Fe2CuCo2NiCdGa (Pmm2), 3 + 3 superlattice / r²SCAN / magnetic moment 1.15 μB per atom
hexagonal Ti₄AlGaO₂ (P6̄m2, No. 187), superlattice with 1/1 periodicity / r²SCAN / average DOS within approximately ±0.4 eV of the Fermi level 0.592 states/eV per atom
orthorhombic NbVC₂ (Pmmm, No. 47), superlattice with 3/3 periodicity / PBEsol / average DOS within approximately ±0.4 eV of the Fermi level 0.488 states/eV per atom / VRH shear modulus G 203.7 GPa / E_Hill 503.7 GPa / Poisson's ratio from the Hill-averaged bulk and shear moduli 0.236 / isotropic aggregate VP 9.174 km/s / aggregate shear-wave velocity VS 5.391 km/s
cubic Sc₂IrNi (Fm3̄m, No. 225) / MACE-MPA-0 (machine-learned potential) / formation energy per atom -0.79 eV per atom
ZrVCN (Pmma) / r2SCAN-L / calculated energy gap 0.00 eV
Te₂As₂S, nanosheet, 2L, parallel orientation, Te eclipsing Te / rVV10 / electron affinity 4.34 eV
BaCaAu6Ga2 (P4mm), 2 + 2 superlattice / OFR2 / average DOS within approximately ±0.4 eV of the Fermi level 0.416 states/eV per atom
La4MgAgPb2 (P4/mmm), 1 + 1 superlattice / AM05 / calculated energy gap 0.00 eV
orthorhombic indium orthovanadate (InVO₄) (Cmcm, No. 63) / LAK / directional harmonic mean hole mass ⟨1/mh*⟩⁻¹ 1.447 m_0
tetragonal Ca₆Mg₂CN (P4/mmm, No. 123), superlattice with 1/1 periodicity / r²SCAN / average DOS within approximately ±0.4 eV of the Fermi level 0.800 states/eV per atom
monoclinic Hf₂SiGeO₈ (P2/c, No. 13), superlattice with 2/2 periodicity / HSE06 / calculated energy gap 6.93 eV
MoNi3Cu2Pd2 (Pmm2), 1 + 1 superlattice / r²SCAN / formation energy per atom 0.12 eV per atom
monoclinic VFe₂Pt₂ (C2/m, No. 12) / vdW-DF2 (remark: doubtful) / calculated energy gap 0.00 eV
IrGe (P63/mmc) / SOGGA / average DOS within approximately ±0.4 eV of the Fermi level 0.355 states/eV per atom / VRH shear modulus G 71.27 GPa / E_Hill 192.7 GPa / C11 255.0 GPa / C12 194.5 GPa / C13 160.2 GPa
tetragonal RhAuCd₂In₂ (P4mm, No. 99), superlattice with 1/1 periodicity / r2SCAN+SOC / average DOS within approximately ±0.4 eV of the Fermi level 0.467 states/eV per atom
Ca2ZnCdP2 (Cm), 1 + 1 superlattice / HSE06 / mass density 3.866 g/cm3 / mean distance to the closest neighbouring atom 2.684 angstrom / unit-cell edge length a 9.960 angstrom / lattice parameter b 4.132 angstrom / c lattice constant 6.806 angstrom / lattice angle β of the conventional cell 101.2 degrees
hexagonal Mo₄AlRuN₂ (P6̄m2, No. 187), superlattice with 1/1 periodicity / rMS-RPBEl (remark: doubtful: it includes the strain energy of another functional's geometry) / formation energy per atom -0.12 eV per atom
orthorhombic LaTaFeSn₂ (Cmmm, No. 65), superlattice with 2/2 periodicity / PBEsol / formation energy per atom -0.18 eV per atom
tetragonal Pd₄CoNi (P4/nmm, No. 129) / HSE06 / average DOS within approximately ±0.4 eV of the Fermi level 0.318 states/eV per atom / spin polarization near EF -36.78 % / maximum atom-resolved spin moment 2.427 μB
hexagonal Sr₂AgPdAu₈ (P6̄m2, No. 187), superlattice with 2/2 periodicity / PET-MAD-S 1.6 (machine-learned potential) / formation energy per atom -0.47 eV per atom
trigonal Ni₂Sn₃ (P3̄m1, No. 164) / HISS (remark: doubtful: it relaxed to a cell whose proportions differ from the given one's by over 8%) / average DOS within approximately ±0.4 eV of the Fermi level 0.368 states/eV per atom
orthorhombic Ti₂ZnN (Cmcm, No. 63) / SevenNet-0 (machine-learned potential) / volume per atom 12.8 Å^3/atom
cubic RhIn₂ (Fm3̄m, No. 225) / HSE06 (remark: doubtful: it includes the strain energy of another functional's geometry) / formation energy per atom -0.46 eV per atom
monoclinic InGaAl₂Sb₂As₂ (P2, No. 3), superlattice with 1/1 periodicity / r²SCAN / calculated energy gap 0.00 eV
tetragonal Sc₂HfZrN₄ (P4/mmm, No. 123), superlattice with 1/1 periodicity / PET-OMAD-S (machine-learned potential) / formation energy per atom -2.09 eV per atom
L12 TiPt₃ / PBEsol (remark: doubtful: the average over energy may be far from the value at the Fermi level itself, and can even change the other way) / average DOS within approximately ±0.4 eV of the Fermi level 0.735 states/eV per atom
trigonal Mg₂CrMoN₄ (P3̄m1, No. 164), superlattice with 2/2 periodicity / HSE06 / calculated energy gap 0.00 eV
3R-niobium(IV) selenide (R3m, No. 160) / HSE06+D3(BJ) / C33 85.02 GPa / C44 22.45 GPa / Poisson's ratio from the Hill-averaged bulk and shear moduli 0.231
PtAlIn (P4/nmm), 1 + 1 superlattice / PBEsol / formation energy per atom -0.67 eV per atom
tetragonal CrRu₂Ga₂ (I4/mmm, No. 139) / MACE-MPA-0 (machine-learned potential) / volume per atom 13.9 Å^3/atom
CrWB8 (Pmn21), 2 + 2 superlattice / HSE06 (remark: doubtful: it includes the strain energy of another functional's geometry) / formation energy per atom -0.10 eV per atom
orthorhombic VWBC (Pmm2, No. 25), superlattice with 2/2 periodicity / rev-vdW-DF2 / average DOS within approximately ±0.4 eV of the Fermi level 0.502 states/eV per atom